First-principles data

A Gd-for-Si substitution in 4H-silicon carbide in No. 186 (4H structure, k site of the Si sublattice, defect charge -1, 1e20 defects per cm³, phonon-carrier scattering excluded, isotropic average) was studied in HSE06 (partly with r2SCAN force constants) + T-matrix and Boltzmann transport (remark: the same calculation in r2SCAN missed its lab check on dopants that give free carriers; the defect's scattering is probably a little low; from a small supercell, whose images affect the defect strongly), where its kL (T = 300 K, boundary scattering length 20 nm) equals 25.9 W/mK, its kL (T = 300 K, boundary scattering length 100 nm) equals 55.1 W/mK and its kL (T = 300 K, boundary scattering length 1000 nm) equals 83.6 W/mK.